r²SCAN predicts that Sm3Ru4Ge13 (space group Pm-3n) (remark: metallic, and in good metals electrons carry most of the heat) has a bulk over shear modulus of 1.96, a longitudinal sound speed of 4.97 km/s, a transverse sound speed of 2.73 km/s, a mean sound speed of 3.05 km/s, a Debye temperature of 343 K and a minimum lattice thermal conductivity of 0.83 W/(m K).
r²SCAN gives Nb2Ga3 (space group Fdd2) (remark: metallic, and in good metals electrons carry most of the heat) a bulk over shear modulus of 1.96, a longitudinal sound speed of 5.66 km/s, a transverse sound speed of 3.12 km/s, a mean sound speed of 3.48 km/s, a Debye temperature of 411 K and a minimum lattice thermal conductivity of 1.0 W/(m K).
r2SCAN+rVV10 gives Ba3OS2 (space group P-3m1) a bulk over shear modulus of 2.14, a longitudinal sound speed of 4.22 km/s, a transverse sound speed of 2.27 km/s, a mean sound speed of 2.53 km/s, a Debye temperature of 247 K and a minimum lattice thermal conductivity of 0.53 W/(m K).
r²SCAN predicts that NbPtGa (space group P6_3/mmc) (remark: metallic, and in good metals electrons carry most of the heat) has a bulk over shear modulus of 3.01, a longitudinal sound speed of 4.85 km/s, a transverse sound speed of 2.33 km/s, a mean sound speed of 2.62 km/s, a Debye temperature of 311 K and a minimum lattice thermal conductivity of 0.84 W/(m K).
r²SCAN predicts that Li4Sr3Ge2N6 (space group C2/m) has a bulk over shear modulus of 1.55, a longitudinal sound speed of 6.18 km/s, a transverse sound speed of 3.64 km/s, a mean sound speed of 4.03 km/s, a Debye temperature of 512 K and a minimum lattice thermal conductivity of 1.4 W/(m K).
r²SCAN predicts that La (space group P6/mmm) (remark: metallic, and in good metals electrons carry most of the heat) has a bulk over shear modulus of 3.49, a longitudinal sound speed of 2.42 km/s, a transverse sound speed of 1.10 km/s, a mean sound speed of 1.24 km/s, a Debye temperature of 111 K and a minimum lattice thermal conductivity of 0.23 W/(m K). In experiments on La (P63/mmc), the transverse speed of sound is 1.5 km/s and the Debye temperature is 142 K (low-temperature value). In experiments on La (hexagonal, P63/mmc), the longitudinal speed of sound is 2770 m/s (293 K).
r²SCAN gives lambda-MoFe2 (remark: metallic, and in good metals electrons carry most of the heat) a bulk over shear modulus of 1.90, a longitudinal sound speed of 6.26 km/s, a transverse sound speed of 3.48 km/s, a mean sound speed of 3.88 km/s, a Debye temperature of 490 K and a minimum lattice thermal conductivity of 1.3 W/(m K).
r²SCAN predicts that CaSc4Au5 (space group P4/mmm) (remark: metallic, and in good metals electrons carry most of the heat) has a bulk over shear modulus of 2.62, a longitudinal sound speed of 3.88 km/s, a transverse sound speed of 1.95 km/s, a mean sound speed of 2.19 km/s, a Debye temperature of 240 K and a minimum lattice thermal conductivity of 0.59 W/(m K).
r²SCAN gives V4MoCr5 (space group P4/mmm) (remark: metallic, and in good metals electrons carry most of the heat) a bulk over shear modulus of 2.16, a longitudinal sound speed of 5.76 km/s, a transverse sound speed of 3.08 km/s, a mean sound speed of 3.44 km/s, a Debye temperature of 437 K and a minimum lattice thermal conductivity of 1.2 W/(m K).
r2SCAN+U predicts that double perovskite LiLa2MoO6 has a bulk over shear modulus of 1.96, a longitudinal sound speed of 5.22 km/s, a transverse sound speed of 2.87 km/s, a mean sound speed of 3.20 km/s, a Debye temperature of 409 K and a minimum lattice thermal conductivity of 1.1 W/(m K).
r²SCAN predicts that LaY2Mg9 (space group R-3m) (remark: metallic, and in good metals electrons carry most of the heat) has a bulk over shear modulus of 1.64, a longitudinal sound speed of 5.19 km/s, a transverse sound speed of 3.01 km/s, a mean sound speed of 3.34 km/s, a Debye temperature of 335 K and a minimum lattice thermal conductivity of 0.71 W/(m K).
r²SCAN gives Fe2CoSn (space group F-43m) (remark: metallic, and in good metals electrons carry most of the heat) a bulk over shear modulus of 2.57, a longitudinal sound speed of 5.09 km/s, a transverse sound speed of 2.58 km/s, a mean sound speed of 2.89 km/s, a Debye temperature of 363 K and a minimum lattice thermal conductivity of 1.0 W/(m K).
r²SCAN predicts that Ti2Ir6B (space group Fm-3m) (remark: metallic, and in good metals electrons carry most of the heat) has a bulk over shear modulus of 1.84, a longitudinal sound speed of 5.60 km/s, a transverse sound speed of 3.14 km/s, a mean sound speed of 3.50 km/s, a Debye temperature of 435 K and a minimum lattice thermal conductivity of 1.2 W/(m K).
r²SCAN predicts that Y2Ir5GaB2 (space group P4/mbm) (remark: metallic, and in good metals electrons carry most of the heat) has a bulk over shear modulus of 2.18, a longitudinal sound speed of 4.97 km/s, a transverse sound speed of 2.65 km/s, a mean sound speed of 2.96 km/s, a Debye temperature of 363 K and a minimum lattice thermal conductivity of 0.97 W/(m K).
r²SCAN gives Ca5Pd6Si6 (space group Im-3m) (remark: metallic, and in good metals electrons carry most of the heat) a bulk over shear modulus of 1.69, a longitudinal sound speed of 5.50 km/s, a transverse sound speed of 3.16 km/s, a mean sound speed of 3.51 km/s, a Debye temperature of 390 K and a minimum lattice thermal conductivity of 0.92 W/(m K).
r²SCAN gives SrAg2F6 (space group P2_1/m) a bulk over shear modulus of 1.92, a longitudinal sound speed of 3.75 km/s, a transverse sound speed of 2.08 km/s, a mean sound speed of 2.32 km/s, a Debye temperature of 281 K and a minimum lattice thermal conductivity of 0.73 W/(m K).
r²SCAN gives NiZr2N2 (space group I4/mmm) (remark: metallic, and in good metals electrons carry most of the heat) a bulk over shear modulus of 1.73, a longitudinal sound speed of 7.58 km/s, a transverse sound speed of 4.33 km/s, a mean sound speed of 4.81 km/s, a Debye temperature of 624 K and a minimum lattice thermal conductivity of 1.7 W/(m K).
r²SCAN predicts that RbAuF4 (space group I4/mcm) has a bulk over shear modulus of 2.94, a longitudinal sound speed of 2.52 km/s, a transverse sound speed of 1.22 km/s, a mean sound speed of 1.37 km/s, a Debye temperature of 153 K and a minimum lattice thermal conductivity of 0.39 W/(m K).
r²SCAN predicts that NiTeSe2 (space group R-3m) (remark: metallic, and in good metals electrons carry most of the heat) has a bulk over shear modulus of 6.74, a longitudinal sound speed of 3.64 km/s, a transverse sound speed of 1.28 km/s, a mean sound speed of 1.45 km/s, a Debye temperature of 153 K and a minimum lattice thermal conductivity of 0.43 W/(m K).
r2SCAN+rVV10 gives PdSO3 (space group P21/m) a bulk over shear modulus of 2.04, a longitudinal sound speed of 4.26 km/s, a transverse sound speed of 2.32 km/s, a mean sound speed of 2.59 km/s, a Debye temperature of 320 K and a minimum lattice thermal conductivity of 0.86 W/(m K).
r²SCAN gives Rh4Zn2GaGe (space group P4/mmm) (remark: metallic, and in good metals electrons carry most of the heat) a bulk over shear modulus of 2.33, a longitudinal sound speed of 5.59 km/s, a transverse sound speed of 2.92 km/s, a mean sound speed of 3.27 km/s, a Debye temperature of 410 K and a minimum lattice thermal conductivity of 1.1 W/(m K).
r²SCAN gives La4As2O4S5 (space group P1) a bulk over shear modulus of 2.62, a longitudinal sound speed of 4.18 km/s, a transverse sound speed of 2.10 km/s, a mean sound speed of 2.36 km/s, a Debye temperature of 254 K and a minimum lattice thermal conductivity of 0.61 W/(m K).
r²SCAN predicts that La5Au2C2 (space group Pbam) (remark: metallic, and in good metals electrons carry most of the heat) has a bulk over shear modulus of 2.67, a longitudinal sound speed of 3.11 km/s, a transverse sound speed of 1.55 km/s, a mean sound speed of 1.74 km/s, a Debye temperature of 174 K and a minimum lattice thermal conductivity of 0.39 W/(m K).
r²SCAN gives La4AgO7 (space group C2/m) a bulk over shear modulus of 2.30, a longitudinal sound speed of 5.23 km/s, a transverse sound speed of 2.75 km/s, a mean sound speed of 3.07 km/s, a Debye temperature of 365 K and a minimum lattice thermal conductivity of 0.95 W/(m K).